DFT results

Task: estimate the r2SCAN result for an O atom (bonded to 3 In; 2.98 Å from the defect) at an O vacancy (charge +2; the missing O was bonded to 3 In; nearest metals In at 2.1 Å, In at 2.2 Å, In at 2.5 Å, In at 3.4 Å and In at 3.8 Å) in amorphous-phase In2O3 (remark: such values missed their lab check; a learned potential made the glass).
Answer: C_Q(¹⁷O) 5.56 MHz and EFG asymmetry parameter η 0.37

Q: What does PBE0-D3(BJ)/SMD//B3LYP-D4 give for F⁻-induced Sc–O bond scission in the Sc2O3 model cluster ScCl2(H2O)-OSc(OH)2(H2O) in water (plus 3 explicit H2O, etchant conc. 1 M, route beginning with attachment of the incoming group to the metal) (remark: this method missed its lab check; another path, with a much lower barrier, may be taken instead; the metal has fewer neighbors than in many solids, so may react far more easily than its film; the metal may hold too few waters; ωB97M-V's barriers on metals are below measured ones; forms with a further bridge, which can be much lower, were left out)?
A: The overall free-energy barrier ΔG‡ (25 °C, largest climb from the reactants or any earlier minimum) is 43.8 kJ mol⁻¹ and the log10 of the Eyring rate constant per bond (s⁻¹) at 25 °C and 1 M etchant is 5.1.

Q: What does HSE06 give for the Si–Si complex (Si_Hf–Si_Hf) in tetragonal HfSiO4 (I41/amd) (charge +2, spin 1, about C1 symmetry, nucleus: O with 1 Si at 1.59 Å and 1 Hf at 2.08 Å, 3.07 Å from the atom with the most spin)?
A: The principal component of A(¹⁷O) with the smallest absolute value is -9.05 MHz, the intermediate-magnitude principal value of the ¹⁷O hyperfine tensor is -10.4 MHz, the ¹⁷O HFC principal value Aii (greatest in magnitude) is -15.9 MHz and the core-polarisation term of the isotropic ¹⁷O HFCC is 1.83 MHz.

Q: What does harmonic transition-state theory on RPBE//rev-vdW-DF2 give for the CH3CH* fragmentation step giving CH3* + CH* on a CoSi2(110) slab with an Co/Si mixed termination?
A: The log10 of the forward rate coefficient in s⁻¹ at 200 °C is -7.6, the log10 of the forward rate coefficient in s⁻¹ at 300 °C is -4.0, the log10 of the forward rate coefficient in s⁻¹ at 400 °C is -1.4 and the lg(k_rev/s⁻¹) at 300 °C, site-normalised, unit coverages is -2.4.

Task: estimate the r2SCAN result for interstitial Li in amorphous GeSe (charge state +1, averaged over cells) (remark: a learned potential made the glass).
Answer: Bader charge on the lithium (Li) atom before migration 0.90 e, initial-state total magnetic moment for migration 0.0 Bohr magnetons, nearest-neighbour distance of Li in the initial state of migration 2.62 Å and strain energy of the amorphous host at the initial state of the hop 0.13 eV

Task: estimate the ωB97X-D3(BJ) result for the gas-phase ligand-exchange TS for SiF3CH2CH3 + Zn(C2H5)2 → SiF2(CH2CH3)2 + Zn(C2H5)F (on the singlet potential energy surface).
Answer: magnitude of the imaginary vibrational frequency 155 cm⁻¹ and total Hirshfeld charge of the reactant 1 fragment -0.18 e

Q: What does harmonic transition-state theory on optB88-vdW//rev-vdW-DF2 give for the reaction Si2H6* → 2 SiH3* on Ni/Si-terminated NiSi(111) precovered with 1.3 iPr-amd per nm² (1.54 nm² cell, iPr-amd: N,N'-diisopropylacetamidinate) (remark: the same calculation in rev-vdW-DF2 missed its lab check on clean surfaces' barriers)?
A: The lg(k_rev/s⁻¹) at 300 °C, site-normalised, unit coverages is -5.0.

Q: What does HSE06 give for a Ti vacancy in a stack of amorphous Ta2O5 between TiN(001) electrodes with 5.2 more O per nm² (electrode termination layer at interface 1, bonded to 5 N and 1 O atoms, sheet density 8.6×10¹³/cm²) (remark: one site in one model; a hybrid's energy for a metal is a doubtful reference; not checked against measurements)?
A: The ΔHf at the metal electrode's Fermi level, hcp Ti reference is 4.19 eV.

Task: estimate the r²SCAN on PBEsol geometries result for gallium atoms randomly occupying ruthenium lattice sites in hexagonal Ru (P63/mmc) (N_defects/N_sites = 12.0/100).
Answer: Fermi-level DOS per atom 0.81 states/(eV atom)

Q: What does ωB97X-D3(BJ) give for the transition state of the gas-phase oxidative addition IrCp + NH3 → IrH(NH2)Cp (via the spin-triplet route)?
A: The magnitude of the imaginary vibrational frequency is 1311 cm⁻¹, the total Hirshfeld charge of the reactant 1 fragment is -0.06 e and the total spin population on the atoms of the first reactant is 1.63.

Task: estimate the HISS + one-dimensional multiphonon theory with HSE06 coupling result for Zr on Si's site next to interstitial O in α-quartz SiO2 (P3221) (net spin 0 μB at charge 0 and 1 μB at charge -1) (remark: a lower electronic state was found; the carrier changes its orbital on the way; one vibration describes it poorly; other routes probably dominate; such values missed their lab check badly, and real capture can be far faster).
Answer: direct multiphonon hole capture cross-section at 300 K, charge state -1 4.3e-16 cm²

Q: What does HSE06 give for Co on B's site in free-standing monolayer h-BN (remark: the conduction band edge is a weakly bound state; such values missed their lab check)?
A: The donor level (0/1+) below Ec is 6.08 eV and the acceptor level (1-/0) below Ec is 2.52 eV.

Q: What does r²SCAN+rVV10 give for a single Pd adatom on the Mo(100) surface (remark: this method missed its lab check on barriers; the slab's magnetism may be an artefact)?
A: The Ea for hopping along the fast-diffusion direction is 0.704 eV.

Task: estimate the HSE06 ΔSCF on r²SCAN+rVV10 geometries result for an Al atom (in C4H10Al; bonded to 2 C, and to 2 O of the surface) of reacted AlEt3 (split into C4H10Al (on Hf and O) and C2H5 (on Hf)) on bare monoclinic HfO2(001) (coverage 0.95 per nm²) (remark: not checked against measurements; the surface is metastable, as it has a lower form; other products may be lower).
Answer: Al 2p3/2 core-level shift (CLS) referenced to Al with 3 bonded C neighbors in the isolated AlEt3 molecule -0.39 eV

Task: estimate the harmonic transition-state theory on r²SCAN+rVV10//rev-vdW-DF2 result for O transfer to the surface (MoOCl4* → MoCl4* + O*) on the Si-terminated Mo3Si(110) slab with a preadsorbed Cl layer of 7.4 atoms nm⁻² (slab cell with a surface area of 1.35 nm²) (remark: the same calculation in rev-vdW-DF2 missed its lab check on clean surfaces' barriers; the layer rearranges into a higher form than its reference, and a lower one may exist; may be too fast, as any rise to the separated fragments isn't counted).
Answer: log10 of the forward rate coefficient in s⁻¹ at 200 °C -2.7, log10 of the forward rate coefficient in s⁻¹ at 300 °C -0.3 and log10 of the forward rate coefficient in s⁻¹ at 400 °C 1.4

Task: estimate the PW6B95-D3(BJ)//ωB97X-D3(BJ) result for the gas-phase abstraction Si(CH3)3(N(CH3)2) + CF3 → Si(CH2)(CH3)2(N(CH3)2) + CHF3.
Answer: H(products) − H(reactants) at 298 K -15.6 kJ mol⁻¹

Q: What does RPBE//rev-vdW-DF2 give for the reaction Ti(N(CH3)2)3(Cp)* → Ti(CH3NCH2)(N(CH3)2)2(Cp)* + H* on N/Ti-terminated TiN(100) (remark: the barrier may be too low, as DFT didn't follow the whole path)?
A: The apparent activation energy relative to the gas-phase reactant is 2.82 eV.

Q: What does r2SCAN give for Nb on Ta's site in amorphous Ir45Ta55 (mean over sites) (remark: not checked against measurements; a learned potential made the glass; only 2 sites gave a value; sites were chosen for an easy hop of the host's atom)?
A: The solute–vacancy binding energy for an adjacent Ta vacancy (positive = attraction) is 0.09 eV and the ΔE‡ for the hop into a neighboring Ta vacancy is 0.46 eV.

Q: What does HSE06 give for an O vacancy with added NH near the interface of SiO2 on the polar faces of 4H-SiC (depth 0.7 Å in a-SiO2 from interface 2, on C-face 4H-SiC (000-1)) (remark: one site in one model; one charge is only metastable; its rebonding leaves an atom further out short of a bond; this method missed its lab check)?
A: The Et − Ev (0/-1), 4H-SiC is 4.41 eV and the Et − Ev (0/-2), 4H-SiC is 3.69 eV.

Task: estimate the r²SCAN-D4//rev-vdW-DF2 result for solid Sc(hfac)3 (molecular crystal, sp. gr. P-3, Z(primitive) = 6, assumed isotypic with the Mo analogue) (remark: the same calculation in rev-vdW-DF2 missed its lab check on differences between like compounds; melting and decomposition are ignored; this method overstates metal-organics' vapor pressures, on average over tenfold; a very soft mode may overstate the entropy and pressure).
Answer: log10 vapour pressure (Pa) at 0 °C -1.6 and log10 vapour pressure (Pa) at 25 °C 0.4

Task: estimate the r2SCAN result for interstitial Br in Ru2Al3 (I4/mmm) (under 1 bar each of HBr and H2, if no compound forms) (remark: not checked against measurements; the small cell strains the interstitial, raising its energy).
Answer: common logarithm of the equilibrium Br-to-host atom ratio in solid solution at 100 °C -98.5, common logarithm of the equilibrium Br-to-host atom ratio in solid solution at 400 °C -57.3 and common logarithm of the equilibrium Br-to-host atom ratio in solid solution at 800 °C -38.1

Task: estimate the PBEsol result for the Si–Li complex (Si_Ge–Li_i) in Ge (at the measured lattice, charge +1, C2v symmetry, local vibrational mode: the 2nd highest of 6).
Answer: harmonic wavenumber for a supercell of 64 lattice sites with single-k-point sampling 382 cm⁻¹

Q: What does PBEsol ΔSCF on r²SCAN geometries give for a Mo atom (bonded to 1 C at 2.20 Å, 1 Si at 2.58 Å and 8 Mo at 2.58 to 3.19 Å; bonded to the added C; in the electrode's outer plane) at C on O's site (1.4 Å outside the electrode's outer plane) in a stack of amorphous SiO2 between Mo(110) electrodes with 1.8 more O per nm² (remark: atoms' shifts narrowly missed their lab check; one small model of the interface; the stack has a lower, rebuilt form)?
A: The Fermi-level-referenced Mo 3d5/2 binding energy (calibrated with one measured line) is 227.83 eV, the shift in the molybdenum 3d binding energy from its average in the interior of the electrode in the structure without the defect is -0.30 eV, the initial-state Mo 3d CLS vs. the mean electrode-interior line without the defect is -0.28 eV and the Mo 3d final-state shift vs. the mean peak position in the electrode interior in the absence of the defect is -0.02 eV.

Task: estimate the r2SCAN result for the B–vacancy complex (B_Ga–V_Ga) in GaN (charge 0, C1 symmetry, local vibrational mode: the 4th highest of 6, in a phonon gap) (remark: its lab check passed, but had no case like this; the ground state's spin is unsure).
Answer: ¹¹B→¹⁰B isotope shift of the harmonic frequency for the defect's B atom 4.5 cm⁻¹

Q: What does r²SCAN on r²SCAN+rVV10 geometries give for a C atom (in C4H10N; bonded to 3 H and C; one of 2 alike) of reacted SiH2(NEt2)2 (split into C4H12NSi (on Si) and C4H10N (on Si)) on clean Si(100)-p(2×2) with buckled dimers (areal coverage of 0.42 per square nanometer) (remark: other products may be lower)?
A: The Q_Bader of C (ground state) is -0.04 e, the q_Bader(C) with the core hole (hole charge included) is -1.09 e, the increase in the adsorbate's Bader electron population with the core hole (an overestimate of the charge transfer) is 0.19 and the spread of initial-state C 1s binding-energy shifts over like sites (maximum minus minimum) is 0.23 eV.

Task: estimate the PBEsol ΔSCF on HSE06 geometries result for the mean line of the regular Ga atoms inside the GaAs in a stack of commensurately strained AlAs on (001) GaAs (remark: one small model of the interface).
Answer: Ga 2p ΔBE, solid (vs. GaAs VBM) minus GaCl3 gas (vs. vacuum level) -9.13 eV

Task: estimate the r2SCAN result for an In atom (bonded to 6 O; 3.77 Å from the defect) at an O vacancy with one H 4.0 Å away (charge -1; as H on metal; the missing O was bonded to 1 In, 1 Ga and 1 Zn; the metals nearest to the vacant site are Ga at 1.4 Å, In at 1.7 Å, Zn at 2.2 Å, Zn at 3.3 Å and In at 3.5 Å) in amorphous InGaZnO4 (remark: not checked against measurements; a learned potential made the glass; metals trap two of the electrons, and in HSE06 such forms are almost never as stable as charge +1; without the cell's charged background, about 0.2 eV higher per unit of positive charge; with the core hole its sign may differ).
Answer: initial-state contribution to the In 1s binding energy shift from the average over In atoms in the defect-free film 0.12 eV and In 1s binding energy shift in the initial-state approximation, relative to the same atom without the defect 0.21 eV

Q: What does r²SCAN with semicore states give for an O atom (bonded to 3 In and 1 Ga at 1.91 to 2.20 Å) in amorphous InGaZnO_x (In/Ga/Zn molar ratio 3/2/1) (quenched structure 5, no defects) (remark: such values missed their lab check; a learned potential made the glass)?
A: The C_Q(¹⁷O) is -2.48 MHz.

Q: What does HSE06 give for the Ga–vacancy complex (Ga_Mg–V_O) in MgO (most stable geometry for each charge state) (remark: the supercell may bias an open shell's anisotropy; not checked against measurements)?
A: The Fermi level above EV at which the stable charge state changes between 0 and -1, for a hydrostatic volume change of -1.5% is 5.976 eV, the Fermi level above EV at which the stable charge state changes between 0 and -1, for a hydrostatic volume change of +1.5% is 5.744 eV, the charge transition level ε(0/-1) relative to the VBM at -2% biaxial strain in the (001) plane, most favorable defect orientation is 6.030 eV, the charge transition level ε(0/-1) relative to the VBM at +2% biaxial strain in the (001) plane, most favorable defect orientation is 5.643 eV, the Fermi level above EV at which the stable charge state changes between 0 and -1, for the lowest-energy defect orientation at -1% strain under uniaxial stress along [110] is 5.878 eV and the Fermi level above EV at which the stable charge state changes between 0 and -1, for the lowest-energy defect orientation at +1% strain under uniaxial stress along [110] is 5.765 eV.

Q: What does r2SCAN give for Cu6Sn5 (C2/c) (η′-phase structure, axes b < c < a, β = 98°, in shear on (110) along [-110], other stresses relaxed)?
A: The ΔV/V0 at shear strain γ = 1.4% is 0.0 %, the ΔV/V0 at shear strain γ = 3.5% is 0.1 %, the ΔV/V0 at shear strain γ = 7% is 0.3 %, the ΔV/V0 at shear strain γ = 10.5% is 0.5 %, the ΔV/V0 at shear strain γ = 14% is 1.0 % and the ΔV/V0 at shear strain γ = 17.5% is 1.6 %.

Q: What does DD-PBE0 on HSE06 geometries give for the C–Ti complex (C_Si–Ti_Si) in 4H-SiC (4H polytype, charge -1, spin 1/2, on the quasi-cubic site of Si and the quasi-cubic site of Si, about C1 symmetry, nucleus: Si with 4 C at 1.84 to 1.90 Å, 3.17 Å from the atom with the most spin)?
A: The spin density integrated over the atom's Voronoi cell is 0.008 electrons.

Task: estimate the r2SCAN result for an O atom (bonded to 2 Ga and 1 Zn; 2.90 Å from the defect) at an O vacancy (charge +2; the missing O was bonded to 2 Ga and 1 Zn; nearest metals Zn at 2.0 Å, Ga at 2.2 Å, Ga at 2.9 Å, Zn at 3.3 Å and Ga at 3.5 Å) in amorphous Ga-Zn mixed oxide with a molar Ga-to-Zn ratio of 1:1 (remark: not checked against measurements; a learned potential made the glass; without the cell's charged background, about 0.2 eV higher per unit of positive charge; with the core hole its sign may differ).
Answer: initial-state contribution to the O 1s binding energy shift from the average over O atoms in the defect-free film 0.51 eV and O 1s binding energy shift in the initial-state approximation, relative to the same atom without the defect 0.39 eV